Computed values

Crystal	Space group	Theory	Remark	E_form [eV/atom]
Cu2ZnGeSe4	I-4	LDA	doubtful: it includes the strain energy of another functional's geometry	-0.3
Mg2PbSiAs4	I-4	rVV10	doubtful: it includes the strain energy of another functional's geometry	-0.2
Ru3Ir	P63/mmc	r2SCAN	-	-0.1
YScCu2	P4/mmm	r2SCAN	-	-0.3
RbK2Cu3Cl6	C2/m	LDA	doubtful: it includes the strain energy of another functional's geometry	-1.2
B2NP	P-4m2	LDA	doubtful: it includes the strain energy of another functional's geometry	-0.5
YRhInGa4	P4/mmm	SevenNet-0 (machine-learned potential)	-	-0.6
RbSr2O6I	R-3	r2SCAN	-	-1.9
ordered Mg0.5Cd0.25Zn0.25O	Cm	LDA	-	-2.2
BaCuSn3	I4mm	SevenNet-0 (machine-learned potential)	-	-0.4
YHfPt4Ge2	P-6m2	r2SCAN	-	-1.0
La3Ag	P4/mmm	rMS-RPBEl	doubtful: it includes the strain energy of another functional's geometry	-0.1
Pd2PtSe6	R-3	rev-vdW-DF2	doubtful: it includes the strain energy of another functional's geometry	-0.3
Ti3CuRh2	P4/mmm	PBEsol	-	-0.5
Ga3AlAs3Sb	Amm2	HSE06	-	-0.4
Sr2BN2I	R-3m	PBEsol	-	-1.4
ordered AgFeSe0.5Te1.5	C2	r2SCAN	not the ground state	0.0
ordered AgSe0.25S0.75	Pm	PBEsol	-	0.0
MgAs2O6	C2/m	HSE06	-	-1.5
Ti2PdAl8	P4/mmm	r2SCAN	-	-0.5
Tl4GeBi2S	I-42m	HSE06	-	0.2
KAlSe2	I4/mcm	optB88-vdW	-	-1.3
ordered MgCuAs0.25P0.75	I4mm	LDA	doubtful: it includes the strain energy of another functional's geometry	-0.4
BaVNiSb2	I-4m2	r2SCAN	-	-0.6